Computed values

1. MoNi2Al3 (P4/mmm, No. 123): r²SCAN density 6.331 g/cm³, mean distance to the nearest neighbour 2.519 Å, lattice constant a 2.764 Å, lattice constant c 10.10 Å, mean distance from the Mo site to its 12 nearest neighbours 2.800 Å
2. BaCuAl3 (I4mm, No. 107): r²SCAN density 4.255 g/cm³, mean distance to the nearest neighbour 2.756 Å, lattice constant a 4.406 Å, lattice constant c 11.33 Å, mean distance from the Al site to its first shell of neighbours 2.594 Å